## CdCl2 (space group R-3m)
PBE+D3(BJ) results
lattice constant a: 3.858 Å
lattice constant c: 17.46 Å
lab value: a = 3.854, c = 17.46 Å (hexagonal)

## ordered In₀.₄Ga₀.₄Al₀.₂P (space group R3m, No. 160)
PBE results
lowest optical phonon at the zone centre (negative if imaginary): 44.90 cm⁻¹

## (010) Ti₄CN₃ surface (space group C2/m, No. 12), 7.5 Å film
r2SCAN results
remark: doubtful: it includes the strain energy of another functional's geometry
surface energy: 3.21 J/m²

## ordered In₀.₄Ga₀.₆Sb (space group Cm, No. 8), neutral Ga self-interstitial, 30-atom cell
r2SCAN results
density of states within about 0.4 eV of the Fermi level: 0.196 states/eV per atom

## (010) ordered Sn₀.₅Ge₀.₅O₂ surface (space group P2₁/c, No. 14), 7.0 Å film
revPBE results
ionization potential: 7.70 eV

## MgO (magnesium oxide), (0001) surface slab, about 11 Å thick, with Ni for the outermost Mg
LDA results
density of states within about 0.2 eV of the Fermi level: 0.639 states/eV per atom
spin polarisation near the Fermi level: -70.91 %
largest spin moment on one atom: 1.419 μB

## ordered Ta₀.₅Nb₀.₅S₂ (space group P2/m, No. 10)
WC results
density of states within about 0.4 eV of the Fermi level: 0.503 states/eV per atom

## Pt-Cu-Al compound Pt₂CuAl (space group Pmmm, No. 47), neutral vacancy on the Al sublattice, under +1% of biaxial strain in the (100) plane ({110} on the underlying tetragonal axes), 32-atom cell, from the pure elements
PBE results
defect formation energy: 3.03 eV

## Hf₃S₂Se₂Te₂, neutral vacancy on the S sublattice in a sheet, 27-atom cell, from the pure elements
PBE results
remark: doubtful: it includes the strain energy of another functional's geometry
defect formation energy: 3.65 eV

## NiSb₂O₄ (space group P4₂/mbc, No. 135), Ge dopant on a Sb site, 1 in 8
PBE results
remark: not the ground state
calculated gap between filled and empty levels: 0.000 eV

## ZrSn₃Se₈ (zirconium tin selenide) (space group P3̄m1, No. 164), isolated sheet, 1 layer
LDA results
electron affinity: 6.00 eV

## ordered Mg₀.₅Cd₀.₅I₂ (space group C2/m, No. 12), isolated sheet, 4 layers
LDA results
calculated smallest direct gap: 2.372 eV